Calculated properties

Pd3B (space group Pnma), r2SCAN-optimized geometry with lattice parameters c < a < b by r2SCAN → G/A (ballistic) across (111) 0.572 ×10¹⁵ S/m²
Hf2Ni2Sn (space group P4/mbm) by r2SCAN (remark: not checked against measurements; the lattice has imaginary phonons at 295 K in one or more functionals) → G/A (ballistic) across (001) 0.701 ×10¹⁵ S/m², G/A (ballistic) across (100) 0.257 ×10¹⁵ S/m², G/A (ballistic) across (110) 0.247 ×10¹⁵ S/m², G/A (ballistic) across (101) 0.648 ×10¹⁵ S/m², G/A (ballistic) across (111) 0.607 ×10¹⁵ S/m², ballistic conductance per area, mean over all planes 0.440 ×10¹⁵ S/m²
Li5Sn2 (space group R-3m), cell and coordinates from the r²SCAN meta-GGA by HSE06 → G/A (ballistic) across (0001) 0.282 ×10¹⁵ S/m², G/A (ballistic) across (10-10) 0.313 ×10¹⁵ S/m², G/A (ballistic) across (11-20) 0.306 ×10¹⁵ S/m², G/A (ballistic) across (10-11) 0.313 ×10¹⁵ S/m²
β-NbPd3, r2SCAN-optimized geometry with lattice parameters c < a < b by HSE06 → G/A (ballistic) across (111) 0.410 ×10¹⁵ S/m²